We ran r2SCAN+rVV10 on diffusion of the Al self-interstitial along the coincidence interface of NiAl(110) with two sheets of graphene (matched at 9:20 surface cells, rotated by 30°, graphene strained by 0.8% and -1.2%) (remark: the same calculation in r2SCAN missed its lab check; an idealized interface; the defect's lowest form includes an antisite, and might come apart) and found that its segregation energy from the same defect in bulk NiAl (negative if bound) is -4.80 eV.

When surface decomposition of CH₂* to CH* + H* on the Al termination of Al₃Ti(110) is calculated with harmonic transition-state theory on rev-vdW-DF2 (remark: this method missed its lab check on barriers), the log10 of the forward rate constant in s⁻¹ (200 °C) is 7.5, the log10 of the forward rate constant in s⁻¹ (300 °C) is 8.5, the log10 of the forward rate constant in s⁻¹ (400 °C) is 9.2 and the log10 of the backward rate constant in s⁻¹ (300 °C, per site at unit coverages) is 10.1.

When SF6 adsorbed on bare C54-TiSi2(001) (coverage 0.64 per nm², reacted: split into SF3 (on Si) and 3 × F (on Ti), 3 S-F bonds opened) is calculated with r2SCAN+rVV10 (remark: the thin slab distorts; the surface is metastable, as it has a lower form), the nonlocal dispersion term of the adsorption energy is -0.27 eV.

We ran optB88-vdW//r2SCAN+rVV10 on the reaction O-H* + MoF6 → O-MoF5* + HF at a full inhibitor layer of (dimethylamino)trimethylsilane (bound by SiMe3(NMe2) + H* → SiC3H9* + C2H7N; 2.7 per nm²), less one molecule per cell, on a-Al₂O₃ slab with 7.2 surface OH per nm² (1.11 nm² cell) (remark: not checked against measurements; one patch of a glass that a learned potential made; the slab has a lower form) and found that its transition-state energy (relative to the separated reactants) is -0.30 eV, its activation barrier (from the adsorbed state) is 0.66 eV, its shift of the transition-state energy by the inhibitor (inhibited less uninhibited surface, each at its best site) is 0.63 eV, its reaction energy (from the separated reactants to the adsorbed products) is -1.59 eV and its reaction energy (from the separated reactants to the separated products) is -1.21 eV.

When the aqueous cleavage of the Si-Br bond of Si(SiH3)3-Br (a cluster model of silicon after a halogen's etch) by water (helped by NH3) (3 further explicit waters, etchant at 1 mol/L, direct path with no adduct) is calculated with r2SCAN-D4/SMD//B3LYP-D4 (remark: this method missed its lab check; no saddle was found, so a constrained structure stands in for it), the Gibbs energy of the transition state relative to the separated reactants (Si-O forms, Si-Br breaks and H transfer, 25 °C) is 31.3 kJ/mol.

When a polar Pca2_1 HfO₂(001) slab between the O faces of two IrO₂(100) electrodes shorted together (8 cation planes thick, rutile IrO2 strained to fit the film, abrupt single-domain model, polarization counted from cubic fluorite) is calculated with r2SCAN+rVV10 (remark: not checked against measurements; the electrode is strained by up to 5.1%; the film became distorted at an interface), the out-of-plane zero-field polarization of the structure in the film's middle (counted from cubic fluorite) is 35.2 μC/cm², the electric displacement field in the film's middle is 30.4 μC/cm² and the out-of-plane strain in the film's middle (relative to the bulk at the same in-plane lattice) is 0.5 %.

When a Fᵢ center in c-Si (charge -1, atom: F with 10 Si at 2.31 to 2.77 Å, part of the defect) is calculated with HSE06 ΔSCF on r2SCAN geometries (remark: such values missed their lab check, which had only other elements; one k-point can split like atoms by about 0.3 eV), the core-level F 1s binding-energy shift (relative to interstitial F at charge +1) is -5.57 eV.

When the reaction SiI2CH3* → SiICH3* + I* on Si-terminated tetragonal WSi2(112) is calculated with harmonic transition-state theory on r2SCAN+rVV10//rev-vdW-DF2 (remark: the same calculation in rev-vdW-DF2 missed its lab check on barriers), the log10 of the forward rate constant in s⁻¹ (200 °C) is 8.3, the log10 of the forward rate constant in s⁻¹ (300 °C) is 9.0, the log10 of the forward rate constant in s⁻¹ (400 °C) is 9.5 and the log10 of the backward rate constant in s⁻¹ (300 °C, per site at unit coverages) is 4.2.

When MoH2Cp adsorbed on Mo(110) is calculated with RPBE//rev-vdW-DF2 (remark: the same calculation in rev-vdW-DF2 missed its lab check), the formation energy (against Mo(s), CH4(g) and H2(g)) is 4.76 eV.

When a Zn atom (bonded to 4 O; 2.46 Å from the defect) at an O vacancy holding one H (charge +1; as H on metal; the missing O was bonded to 2 In and 2 Zn; nearest metals In at 1.9 Å, Zn at 2.5 Å, In at 2.6 Å, Zn at 3.0 Å and Zn at 3.4 Å) in amorphous In-Ga-Zn oxide (In:Ga:Zn = 1:1:2) is calculated with r2SCAN (remark: not checked against measurements; a learned potential made the glass; without the cell's charged background, about 0.2 eV higher per unit of positive charge; with the core hole its sign may differ), the initial-state Zn 1s binding-energy shift (relative to its element's mean in the defect-free film) is 0.21 eV and the initial-state Zn 1s binding-energy shift (relative to the same atom without the defect) is 0.20 eV.

We ran RPBE on a Si dangling bond (backed by three Si, a centre of the Pb family) near the interface of Si₄O₅N₂/Si(001) interface (0.9 Å into the Si from interface 1, total charge 0, reaction: Si• + H2 → Si-H + H) (remark: one path at one site in one model; the released atom ends up bonded, not free; the same calculation in HSE06 missed its lab check) and found that its energy of the transition state relative to the neutral dangling bond alone and H2 in the gas is 1.09 eV, its energy of the final state relative to the neutral dangling bond alone and H2 in the gas is 0.83 eV and its reaction energy from separated reactants to separated products is 1.55 eV.

We ran r2SCAN+rVV10 on Al(iPr)3 adsorbed on bare Cu(111) (coverage 0.67 per nm², intact) (remark: some Bader basins are ill defined) and found that its net Bader charge on the adsorbate is 0.21 e.

When a Zn atom (bonded to 3 O and 1 H; to 4 O without the defect; 1.72 Å from the defect) at an O vacancy holding one H (charge -1; as H on metal; the missing O was bonded to 1 In, 1 Ga and 1 Zn; nearest metals Ga at 1.7 Å, Zn at 1.9 Å, Zn at 2.9 Å, In at 3.2 Å and In at 3.6 Å) in amorphous InGaZnO4 of low density (5.24 g/cm³) is calculated with r2SCAN (remark: such values missed their lab check; a learned potential made the glass; it may ionize in a larger cell; metals trap two of the electrons, and in HSE06 such forms are almost never as stable as charge +1), the quadrupole coupling C_Q of ⁶⁷Zn is 25.8 MHz and the field-gradient asymmetry η is 0.22.

We ran detailed balance with unit sticking on optB88-vdW//rev-vdW-DF2 on CH₃OH adsorbed on the Si-terminated TaSi₂(101̄2) surface (remark: the same calculation in rev-vdW-DF2 missed its lab check on binding energies) and found that its log10 of the desorption rate constant in s⁻¹ (200 °C) is 10.5, its log10 of the desorption rate constant in s⁻¹ (300 °C) is 11.5 and its log10 of the desorption rate constant in s⁻¹ (400 °C) is 12.1.

We ran r2SCAN on an As_{O} center in α-quartz SiO₂ [P3₂21] (net spin 0 μB at charge +1 and 1 μB at charge 0) (remark: the spin is unsure; a lower state was found; from an extrapolated curve; such barriers missed their lab check, and real ones can be far lower) and found that its classical capture barrier from the configuration-coordinate curves (electron capture at charge +1) is 2.32 eV.

We ran r2SCAN+rVV10 on HBr adsorbed on hydroxylated bixbyite Y2O3(111), with 3.1 bridging OH per nm² (coverage 0.52 per nm², reacted: split into Br (on Y) and H (on O), 1 Br-H bond opened) (remark: not checked against measurements; other products may be lower) and found that its reactive adsorption energy from the gas (negative if exothermic) is -3.07 eV.

When PF₃ adsorbed on Ru(0001) with an I precoverage of 2.5 nm⁻² (1.59 nm² cell) is calculated with RPBE//rev-vdW-DF2 (remark: the same calculation in rev-vdW-DF2 missed its lab check on clean surfaces; the layer rearranges into a lower form than its reference; the search may have missed a lower arrangement of the layer), the adsorption energy (negative if bound) is -1.20 eV.

When the gas-phase conversion of Ta(N(CH₃)₂)5 to Ta(N(CH₃)₂)4(SiH₃) by SiH₄ with elimination of HN(CH₃)₂ is calculated with PW6B95-D3(BJ)//ωB97X-D3(BJ) (remark: not checked against measurements), the reaction enthalpy at 298 K is 61.8 kJ/mol.

We ran PBEsol + dilute-defect thermodynamics on a V_{Al} center in TaAl₃ [I4/mmm] (the 2b Al site, D022 structure) (remark: not checked against measurements) and found that its effective formation energy at low temperature (stoichiometric crystal) is 1.49 eV.

We ran PBEsol on rescaled r2SCAN geometries (VASP) on As vacancy at an intrinsic stacking fault on the (111) plane of GaAs [F4̄3m] (charge +1, relative to its site in the bulk on the polar fault's lower-energy side) (remark: not checked against measurements; uncertain by about 0.005 eV from the potential step across the fault) and found that its site energy (0.4 Å from the fault's middle towards the anion face, in hexagonal stacking) is -0.095 eV and its site energy (2.9 Å from the fault's middle towards the cation face, in hexagonal stacking) is 0.002 eV.

We ran r2SCAN on HSE06 geometries on a W_{Hf} center in monoclinic HfO₂ [P2₁/c] (charge -2, spin 1, about C1 symmetry, nucleus: O with 2 Hf at 2.01 to 2.04 Å and 1 W at 2.05 Å, 2.05 Å from the atom with the most spin) (remark: this charge is never the stable one; in a test radical the isotropic part was over 25% off the all-electron value) and found that its isotropic ¹⁷O hyperfine coupling a is -7.07 MHz and its axial ¹⁷O hyperfine coupling b (A∥ = a + 2b) is 3.43 MHz.

When an ordered monolayer of the phosphonic acid C12H27O3P (R-PO(OH)2 → RPO3H* + ½ H2, R = dodecyl) on unmodified TiN (100) surface is calculated with rev-vdW-DF2 (remark: not checked against measurements; a small difference, which magnifies errors), the reaction energy per added molecule (on going from 3.20 to 3.74 per nm², negative if favourable) is -3.8 eV and the reaction energy per added molecule (on going from 3.74 to 4.48 per nm², negative if favourable) is -4.5 eV.

We ran HSE06 on interstitial O in a stack of amorphous Al2O3 between TaN(001) electrodes (1.9 Å from the electrode's outer plane at interface 1, 8.0×10¹³ per cm²) (remark: one site in one model; not checked against measurements) and found that its formation energy at the electrode's Fermi level (against O2 molecules) is -5.05 eV.

We ran r2SCAN+rVV10//rev-vdW-DF2 on Cu₂P₇ [C2/m] (remark: on a k-mesh that can miss the band edges) and found that its calculated band gap is 0.78 eV.